When 1T-TiTe2 in P-3m1 (-0.8% biaxial strain in the (0001) plane) is calculated with r²SCAN+D3(BJ), the strain along the (0001) plane normal is 0.662 %.